{"compound": "Na2O8PdSe2", "space_group": "P-1, No. 2", "method": "r2SCAN", "stiffness matrix element C24 [GPa]": 0.6, "stiffness matrix element C25 [GPa]": 2.8, "stiffness matrix element C26 [GPa]": -5.7, "stiffness matrix element C34 [GPa]": 4.8, "stiffness matrix element C35 [GPa]": 5.1, "stiffness matrix element C36 [GPa]": 0.2}
{"compound": "GeI4KRb", "space_group": "I4mm, No. 107", "method": "r2SCAN+rVV10", "electric field gradient Vzz at Rb [×10²¹ V/m²]": -1.03, "quadrupole asymmetry parameter for rubidium": 0.00, "abs(CQ) for Rb [MHz]": 3.31, "highest ν_NQR(Rb) [MHz]": 1.66, "electric field gradient Vzz at K [×10²¹ V/m²]": -0.67, "quadrupole asymmetry parameter for potassium": 0.00}
{"compound": "Ni14SnZn", "space_group": "P4/mmm, No. 123", "method": "r2SCAN", "average Bader charge of Ni [e]": -0.06, "average Bader charge of Zn [e]": 0.33, "average Bader charge of Sn [e]": 0.54}
{"compound": "C4H6MnN6O3", "space_group": "P2_1/c, No. 14", "method": "r2SCAN+rVV10 shifted to the HSE06 gap", "n(589 nm) at 47° from c": 1.60, "refractive index along the b axis at 589 nm": 1.63, "n (λ = 589 nm, E at 18° to a)": 1.85}
{"compound": "CsF6LiPd", "space_group": "P312, No. 149", "method": "r2SCAN", "abs(CQ) for Li [MHz]": 0.020, "highest ν_NQR(Li) [MHz]": 0.010, "electric field gradient Vzz at F [×10²¹ V/m²]": 21.2, "quadrupole asymmetry parameter for fluorine": 0.12}
{"compound": "stage-1 C6Li", "method": "r2SCAN", "interband contribution to ε2 at 0.5 eV": 4.9, "interband contribution to ε2 at 0.75 eV": 1.2, "interband contribution to ε2 at 1 eV": 0.49, "interband contribution to ε2 at 1.25 eV": 0.23, "interband contribution to ε2 at 1.5 eV": 0.12, "interband contribution to ε2 at 2 eV": 0.07}
{"compound": "C20H20N2O8Zn", "space_group": "P-1, No. 2", "method": "HSE06", "computed smallest direct gap [eV]": 2.65, "computed Eg (with SOC) [eV]": 2.63}
{"compound": "CaVMoO6", "space_group": "Cc", "method": "r2SCAN+U", "electric field gradient Vzz at Ca [×10²¹ V/m²]": 1.17, "quadrupole asymmetry parameter for calcium": 0.64, "abs(CQ) for Ca [MHz]": 1.15, "highest ν_NQR(Ca) [MHz]": 0.237, "electric field gradient Vzz at V [×10²¹ V/m²]": 5.34, "quadrupole asymmetry parameter for vanadium": 0.14}
{"compound": "Ca6TaO8", "space_group": "Fm-3m", "method": "r2SCAN", "real part of the dielectric function at 633 nm": 2.0, "optical dielectric constant (imaginary part, 633 nm)": 0.08}
{"compound": "As2Ni2Sr", "space_group": "P4/nmm, No. 129", "method": "r2SCAN", "ρλ figure of merit along the worst transport axis [×10⁻¹⁶ Ω m²]": 33.7}
{"compound": "MgO10P2Ti2", "space_group": "P2_1/c, No. 14", "method": "r2SCAN", "stiffness matrix element C44 [GPa]": 79.2, "stiffness matrix element C55 [GPa]": 54.3, "stiffness matrix element C66 [GPa]": 76.9, "stiffness matrix element C15 [GPa]": 28.4, "stiffness matrix element C25 [GPa]": 17.9, "stiffness matrix element C35 [GPa]": 17.1}
{"compound": "GeLa2Zn7", "space_group": "P-4m2, No. 115", "method": "r2SCAN", "electric field gradient Vzz at La [×10²¹ V/m²]": -5.93, "quadrupole asymmetry parameter for lanthanum": 0.93, "abs(CQ) for La [MHz]": 29.5, "highest ν_NQR(La) [MHz]": 5.73, "electric field gradient Vzz at Ge [×10²¹ V/m²]": -8.16, "quadrupole asymmetry parameter for germanium": 0.00}
{"compound": "Zn2MnN3", "space_group": "Cmc21", "method": "r2SCAN", "conduction-band density-of-states effective mass [m0]": 2.7, "effective conduction band density of states (300 K) [cm^-3]": 1.1e+20, "CB1–CB2 separation within the CBM spin channel [eV]": 0.17, "hole mass [m0]": 2.2, "valence-band density-of-states effective mass [m0]": 3.6, "effective density of states for holes at T = 300 K [cm^-3]": 1.7e+20}
{"compound": "AuFe2Y5", "space_group": "I4/mcm, No. 140", "method": "r2SCAN", "electric field gradient Vzz at Fe [×10²¹ V/m²]": -2.51, "quadrupole asymmetry parameter for iron": 0.30}
{"compound": "Ba5In2", "space_group": "C2/c, No. 15", "method": "r2SCAN", "average Bader charge of Ba [e]": 0.90, "average Bader charge of In [e]": -2.14}
{"compound": "VPd9Sn2", "space_group": "P4/mmm", "method": "r2SCAN", "remark": "metallic, and in good metals electrons carry most of the heat", "bulk-to-shear modulus ratio": 2.57, "longitudinal wave speed cL [km/s]": 4.84, "transverse sound velocity [km/s]": 2.45, "average sound velocity [km/s]": 2.75, "θ_Debye [K]": 328, "minimum lattice thermal conductivity κ_min [W/m-K]": 0.87}
{"compound": "CuFe2Pt", "space_group": "Pmmn, No. 59", "method": "r2SCAN", "Fe 3d orbital occupancy per atom": 6.7, "occupied Fe 3d band centre relative to EF [eV]": -2.90, "Pt 5d orbital occupancy per atom": 9.1, "occupied Pt 5d band centre relative to EF [eV]": -3.96, "Cu 3d orbital occupancy per atom": 9.7, "occupied Cu 3d band centre relative to EF [eV]": -3.17}
{"compound": "CaZnFe(AsO4)2(O2)", "space_group": "P-1", "method": "r2SCAN+U", "B0 [GPa]": 69}
{"compound": "CoSbTe", "space_group": "P2/m", "method": "r2SCAN", "computed Eg [eV]": 0.00}
{"compound": "Ca2Rh4SnGe3", "space_group": "P-4m2", "method": "r2SCAN", "elastic shear modulus [GPa]": 35.6, "E-modulus [GPa]": 97.5, "ν": 0.37, "calculated density [g cm⁻³]": 7.40, "bulk modulus of elasticity [GPa]": 123, "universal anisotropic index": 0.33}
{"compound": "Ba2O6RhRu", "space_group": "C2/m, No. 12", "method": "r2SCAN", "ρλ figure of merit along the worst transport axis [×10⁻¹⁶ Ω m²]": 212, "degree of spin polarization of the current [%]": 97}
{"compound": "YAl", "space_group": "Cmcm", "method": "r2SCAN", "N(EF) [per eV per atom]": 0.64}
{"compound": "CaSO4 (anhydrous calcium sulfate)", "space_group": "Pmn2_1, No. 31", "method": "r2SCAN shifted to the HSE06 gap", "n∞": 1.62, "high-frequency dielectric constant ε∞": 2.62, "589 nm refractive index": 1.63, "optical anisotropy Δn in the long-wavelength limit": 0.015, "Δn at 589 nm": 0.015, "reciprocal dispersive power": 80, "experiment": "CaSO4 (anhydrite, Cmcm): refractive index = 1.575, electronic permittivity = 2.5 (polycrystal, at optical frequencies), size of the birefringence = 0.044 (at 589 nm, gamma minus alpha)"}
{"compound": "Ca(O2)2 (calcium superoxide)", "space_group": "P2/m, No. 10", "method": "r2SCAN+rVV10", "B0 [GPa]": 40}
{"compound": "ClORb3", "space_group": "Pnma, No. 62", "method": "r2SCAN+rVV10", "energy above hull (E_hull) [meV atom⁻¹]": 0.0, "cohesive energy Ec [eV per atom]": 2.93, "calculated density [g cm⁻³]": 3.59}
{"compound": "GeMg4Rh2Si", "space_group": "P-6m2, No. 187", "method": "r2SCAN", "reflection dip wavelength λ_dip [nm]": 680, "minimum reflectance of the dip [%]": 52}
{"compound": "BaP2Pd5", "space_group": "Immm, No. 71", "method": "r2SCAN", "N(EF) [per eV per atom]": 0.63}
{"compound": "Cl2CsF2Rb", "space_group": "I4mm, No. 107", "method": "r2SCAN", "ΔHf [eV per atom]": -2.00}
{"compound": "As4Ba2Ga2Mg", "space_group": "C2/m, No. 12", "method": "r2SCAN+rVV10", "conduction-band density-of-states effective mass [m0]": 0.75, "effective conduction band density of states (300 K) [cm^-3]": 1.6e+19, "ΔE to next CB [eV]": 0.60, "hole mass [m0]": 0.59, "valence-band density-of-states effective mass [m0]": 2.5, "effective density of states for holes at T = 300 K [cm^-3]": 1e+20}
{"compound": "GeTe2Zr6", "space_group": "P-62m, No. 189", "method": "r2SCAN", "reflection dip wavelength λ_dip [nm]": 430, "minimum reflectance of the dip [%]": 41}
{"compound": "F6PdYb", "space_group": "R-3, No. 148", "method": "r2SCAN", "size of the spin moment per ytterbium atom with spin-orbit interaction included [μB]": 0.82, "size of the spin moment per palladium atom with spin-orbit interaction included [μB]": 0.60, "net spin magnetisation including spin-orbit coupling [μB per formula unit]": 0.08}
{"compound": "pentlandite-type Co8RhS8", "method": "r2SCAN", "Co 3d PDOS at EF (states/eV/Co atom)": 0.45, "Rh 4d PDOS at EF (states/eV/Rh atom)": 0.047, "S 3p PDOS at EF (states/eV/S atom)": 0.095}